Simulation summary

With harmonic transition-state theory on rev-vdW-DF2, we obtain for breakdown of WO₂(CH₃)Cl already adsorbed on tungsten (110) into WO₂Cl* and CH₃* (remark: this method missed its lab check on barriers; an earlier saddle may be higher; the saddle is mainly another motion than the bond's breaking) a log10(k1/s⁻¹), forward step, T = 200 °C of 7.9, a log10(k1/s⁻¹), forward step, T = 300 °C of 8.6, a log10(k1/s⁻¹), forward step, T = 400 °C of 9.1 and a log10 of the reverse rate coefficient in s⁻¹ per surface site at 300 °C, for unit coverages of the reacting species of 4.2. Calculations on a vacancy of Ga next to interstitial F in wurtzite GaN [P63mc] (charge -1, spin 1/2, about C1 symmetry, nucleus: Ga with 4 N at 1.94 to 1.95 Å, 4.69 Å from the atom with the most spin) with HSE06 (remark: rough, as it's sensitive to the k-mesh; the isotropic part lacks core polarization) yield a smallest-magnitude principal value of the ⁶⁹Ga hyperfine tensor of 7.83 MHz, a ⁶⁹Ga principal hyperfine coupling constant (second largest in magnitude) of 7.93 MHz and a largest-magnitude principal value of the ⁶⁹Ga hyperfine tensor of 14.1 MHz. Calculations on gaseous MoCl2(PMe3)⁻ (sextet, anion of: dichloro(trimethylphosphine)molybdenum) with ωB97X-D3(BJ) (remark: a ground state's spin is unsure) yield a Hirshfeld charge on Mo of -0.01 e, a q_Hirshfeld per Cl atom of -0.49 e, a Hirshfeld charge on the trimethylphosphine ligand of -0.02 e, a Hirshfeld spin population on the Mo atom of 4.35, a lowest Hirshfeld spin population on a single Cl atom of 0.14 and a highest Cl Hirshfeld spin population of 0.15. With RPBE//rev-vdW-DF2, we obtain for the reaction SiOH* → OH* + Si* on Mo/Si-terminated tetragonal MoSi2(110) (remark: not checked against measurements) a reaction energy E_rxn, non-interacting separate adsorbates of 0.21 eV. Calculations on Cl interstitial in low-density amorphous InGaZnO₄ (5.53 g/cm³) (form at this site for q = -1: chloride ion, bonds: Cl–Zn 2.28 Å and Cl–Zn 2.63 Å, EC − EF = 0 eV, reference: ½Cl₂) with HISS (remark: a learned potential made the glass; not checked against measurements; one site in one model) yield a ΔEf (charge -1) of -1.56 eV. With r2SCAN+rVV10//rev-vdW-DF2, we obtain for the dissociation of adsorbed Ta(HI)(NH)I to adsorbed Ta(NH)I and HI on N-terminated ε-TaN(101̄1) (remark: the same calculation in rev-vdW-DF2 missed its lab check) a forward activation barrier from the adsorbed reactant of 0.18 eV. With harmonic transition-state theory on r2SCAN+rVV10//rev-vdW-DF2, we obtain for the reaction MoNF5* → MoNF4* + F* on Mo/N-terminated β-Mo2N(001) (remark: the same calculation in rev-vdW-DF2 missed its lab check on barriers; may include the slab's own magnetism) a log10(k1/s⁻¹), forward step, T = 200 °C of 6.9, a log10(k1/s⁻¹), forward step, T = 300 °C of 8.0, a log10(k1/s⁻¹), forward step, T = 400 °C of 8.8 and a log10 of the reverse rate coefficient in s⁻¹ per surface site at 300 °C, for unit coverages of the reacting species of -3.3. With r2SCAN with semicore states, we obtain for an In atom (bonded to 5 O at 2.04 to 2.22 Å) (the lower in coupling of 2 such) in In₂O₃ in the amorphous state (non-defective cell, melt-quench realization 1) (remark: such values missed their lab check, which had only other elements; a learned potential made the glass; the sign means little, as η is near 1) a ¹¹⁵In NMR quadrupolar coupling parameter C_Q of 244 MHz. With PBEsol, we obtain for the step (edge ∥ [011]) on the (100) surface (Al termination) of cubic ruthenium aluminide [#221] (not reconstructed, height of one monolayer) (remark: not checked against measurements; not resolved from the numerical error) an inverse-square step repulsion constant A (A/w² contribution to the step energy per length at separation w) of 256 meV Å. With r2SCAN+rVV10, we obtain for an inhibitor layer of methanesulfonic acid (bound by MeSO3H → CH3SO3* + ½ H2) on Mo(110) (clean surface) (in-plane cell area 1.54 nm², areal density of 0.7 molecules/nm²) a van der Waals surface coverage of 0.13, a maximum gap diameter, d_max of 10.3 Å and a mean thickness of the molecular layer, from the surface to each molecule's top atom of 4.8 Å. With rev-vdW-DF2, we obtain for SiI₂* on Ni/Si-terminated NiSi(111) (remark: the surface itself rearranges; a bond is so stretched that an adsorbate may be little more than its pieces; some starts fell apart, so it may be short-lived) a minimum adsorbate–surface I–Si distance of 2.53 Å, a minimum adsorbate–surface Si–Ni distance of 2.26 Å, a shortest Si-Si bond length at the adsorbate/surface interface of 2.36 Å and a Si–I bond length in the adsorbate of 2.50 Å. Calculations on an In atom (bonded to 5 O; 3.13 Å from the defect) at interstitial H (charge +1; as a hydroxyl; nearest metals Zn at 2.5 Å, In at 2.6 Å, In at 2.7 Å, In at 3.1 Å and Ga at 3.2 Å) in amorphous multicomponent oxide with In, Ga and Zn cations in a mole ratio of 5:1:6 with r2SCAN (remark: such values missed their lab check, which had only other elements; a learned potential made the glass) yield a ¹¹⁵In NMR quadrupolar coupling parameter C_Q of 146 MHz and a quadrupole asymmetry parameter η of 0.45. With HSE06, we obtain for the Ge_Si-Hᵢ complex in silicon (charge 0, spin 1/2, about C3v symmetry, nucleus: H with 1 Si at 1.58 Å and 1 Ge at 1.71 Å, part of the defect, 1.71 Å from the atom with the most spin) (remark: this charge is never the stable one; probably depends on the cell's size) a ¹H principal hyperfine coupling constant (smallest in magnitude) of -20.5 MHz, an intermediate-magnitude principal value of the ¹H hyperfine tensor of -49.9 MHz and a ¹H principal hyperfine coupling constant (largest in magnitude) of -49.9 MHz. With r2SCAN+rVV10, we obtain for (cyclopentadienyl)tris(dimethylamido)hafnium adsorbed on a full inhibitor layer of acetic acid (bound by AcOH → C2H3O2* + ½ H2; 6.7 per nm²) on Cu(111) (clean surface) (1.48 nm² supercell) a nearest molecule-to-inhibitor H-H distance of 2.28 Å, a height of the precursor Hf atom above the topmost heavy atom of the undisturbed layer of 4.3 Å and a Q_Bader(adsorbate) of 0.01 e. With PBE0-D3(BJ)//ωB97X-D3(BJ), we obtain for the gas-phase reaction Si(OCH3)3(CH2CH2CH3) + SiH3OH → Si(OCH3)2(OSiH3)(CH2CH2CH3) + CH3OH (second reactant: a molecular model of a lone silanol, in its smallest model; surface modeled: silica) (remark: not checked against measurements) a ΔH_rxn at 298 K of -22.4 kJ/mol. Calculations on vacancy-compensated Er-doped Hf₀.₅Zr₀.₅O₂ (monoclinic, P21/c) with 6.25% Er on cation sites and 1.56% vacancies on O sites (fully relaxed, single Hf₁₅Zr₁₅Er₂O₆₃ SQS) with r2SCAN (remark: not checked against measurements; 4f levels left out) yield a computed band gap (counting any defect levels) of 4.17 eV. Calculations on O at the metal/ceramic-type coincidence boundary joining Rh(111) to the Si-terminated (111) face of 3C-SiC (interfacial solute density of one atom per 0.75 nm², 4:3 surface cells in coincidence at 30°, SiC side strained by 0.7% and 0.7%) with RPBE (remark: not checked against measurements; an idealized interface, with no sites tried inside the SiC) yield a min E_seg vs. interstitial solute in bulk Rh (E_seg < 0: segregation favored) of -1.85 eV. Calculations on EtSH adsorbed on bare β-Ga2O3(010) (coverage 0.73 per nm², reacted: split into C2H5S (on Ga) and H (on O), 1 S-H bond opened) with r2SCAN+rVV10 (remark: not checked against measurements; the surface is metastable, as it has a lower form; other products may be lower) yield an adsorption energy with surface reaction, referenced to the gas-phase molecule (exothermic negative) of -2.98 eV. With PBE0-D3(BJ), we obtain for the gas-phase reaction BiH2(NHtBu) → BiH + tBuNH2 (remark: not checked against measurements; spin-orbit coupling is treated only roughly) an enthalpy of reaction at 298 K of -22.2 kJ/mol and a reaction entropy at 298 K and 1 bar of 138 J/(mol K). With PBEsol + Boltzmann transport with a constant mean free path, we obtain for orthorhombic TlAu₅K₃ [#74] (structure optimized with r2SCAN, axes chosen so that b > c > a) (remark: not checked against measurements) an orbital magnetoresistance with the field perpendicular to the current (three-axis average, field × mean free path = 100 T nm) of 4.4 %, an orbital magnetoresistance with the field perpendicular to the current (three-axis average, field × mean free path = 1000 T nm) of 90 %, an ordinary (orbital) longitudinal magnetoresistance averaged over three axes at a field–mean-free-path product of 100 T nm of 3.0 % and an ordinary (orbital) longitudinal magnetoresistance averaged over three axes at a field–mean-free-path product of 1000 T nm of 38 %. Calculations on the dissociation step *Rh(C₂H₅)(CO)₂ → *Rh(CO)₂ + *C₂H₅ on the (110) facet of RhAl terminated by both Al and Rh with r2SCAN+rVV10//rev-vdW-DF2 (remark: this method puts whole depositions too far uphill) yield a reaction energy E_rxn, non-interacting separate adsorbates of -0.21 eV. Calculations on CH₃NC on (131)-oriented C54 TiSi₂ with a mixed Si/Ti terminating layer (crystal axes chosen so that a < b < c) with rev-vdW-DF2 (remark: this method missed its lab check) yield a formation energy referenced to gas-phase CH₄, NH₃ and H₂ of 1.92 eV. With ωB97X-D3(BJ), we obtain for gaseous CoH2F⁺ (quartet, rearranged, cation of: fluorodihydridocobalt) a zero-point energy of 0.425 eV. With HSE06, we obtain for an interstitial C atom close to the interface between SiO₂ and 4H-SiC(112̄0) (6.4 Å into the 4H-SiC from interface 1, bonded to 1 C + 2 Si at charge +2, bonded to 1 C + 3 Si at charge -2) (remark: one site in one model; this method missed its lab check) a C1̄3 Fermi contact hyperfine constant A_iso of the most spin-polarized atom, charge state +1 of 23.2 MHz. Calculations on the γ-line for a rigid shift of 1/2[11̄0] on the (111) plane of cubic zinc telluride [#216] (shuffle-set slip) with r2SCAN (remark: not checked against measurements) yield an unstable stacking fault energy γ_usf with relaxation only normal to the slip plane of 772 mJ/m², a normalised shear displacement at the peak of the γ-line, out-of-plane relaxation only of 0.5 and a theoretical shear strength from the maximum slope of the γ-surface slip path, with relaxation only perpendicular to the slip plane of 6.04 GPa. Calculations on the gas-phase ion-pair formation e⁻ + WF6(SMe2) → WF5(SMe2)⁺ + F⁻ + e⁻ with r2SCAN-D4//ωB97X-D3(BJ) (remark: not checked against measurements) yield a thermochemical onset at 0 K of 8.56 eV. Calculations on an O atom (bonded to 1 Ga and 3 Zn; 3.04 Å from the defect) at an O vacancy (charge 0; the missing O was bonded to 1 Ga and 2 Zn; nearest metals Ga at 1.5 Å, Zn at 1.7 Å, Zn at 1.7 Å, Zn at 3.4 Å and Zn at 3.4 Å) in amorphous In-Ga-Zn oxide (In:Ga:Zn = 1:1:4) with r2SCAN (remark: not checked against measurements; a learned potential made the glass; with the core hole its sign may differ) yield an initial-state contribution to the O 1s binding energy shift from the average over O atoms in the defect-free film of 0.25 eV and a defect-induced initial-state shift in the O 1s binding energy of the same atom of -0.02 eV. Calculations on an O atom (bonded to 1 In and 2 Zn; to 2 In and 2 Zn without the defect; 3.11 Å from the defect) at an O vacancy holding two H (charge +2; as one H on metal and a hydroxyl; the missing O was bonded to 1 In and 3 Zn; nearest metals Zn at 1.7 Å, Zn at 2.2 Å, Zn at 2.2 Å, In at 2.5 Å and Zn at 3.0 Å) in amorphous multicomponent oxide with In, Ga and Zn cations in a mole ratio of 2:1:3 with r2SCAN (remark: such values missed their lab check; a learned potential made the glass) yield a ¹⁷O quadrupolar coupling constant C_Q of -3.70 MHz and a quadrupole asymmetry parameter η of 0.85. Calculations on the gas-phase dissociative electron attachment e⁻ + Zn(OtBu) → Zn + OtBu⁻ with PBE0-D3(BJ)//ωB97X-D3(BJ) (remark: not checked against measurements) yield a thermochemical onset at 0 K of -0.44 eV. Calculations on a free-standing (100) slab of polar orthorhombic (Pca21) Hf₀.₅Zr₀.₅O₂ with 6 cation layers (c as the polar axis, Hf layers alternating with Zr layers, each surface carrying 3 adsorbed H₂O per 26 Å²) with r2SCAN+rVV10 (remark: not checked against measurements; some molecules are loosely bound and turn easily; sensitive to the arrangement of H) yield a vacuum level step across the film (positive-polarization side minus negative-polarization side) of -1.30 eV and a change in ionization potential relative to the bare film (from the bulk VBM, averaged over both surfaces) of -1.98 eV. Calculations on the reaction [C2H3O2]* + Hf(NO3)4 → NO3* + [C2H3O2]Hf(NO3)3* at a full inhibitor layer of acetic acid (bound by AcOH → C2H3O2* + ½ H2; 7.6 per nm²) on bare Ru(0001) (1.57 nm² cell, gas at 10 Pa) with transition-state theory on rev-vdW-DF2//r2SCAN+rVV10 (remark: not checked against measurements; an inhibitor lifts off the surface, over an unknown barrier; an unconfirmed saddle; the adsorbed precursor is ionized, so this holds only at about one per cell; with estimated vibrations) yield a log10 of the forward rate constant from the adsorbed state (s⁻¹) at 250 °C of 5.1. With RPBE//rev-vdW-DF2, we obtain for the reaction CH3OH* → CH2OH* + H* on Si-terminated IrSi(011) (axes b < a < c) (remark: not checked against measurements) a reaction energy E_rxn, non-interacting separate adsorbates of 0.47 eV.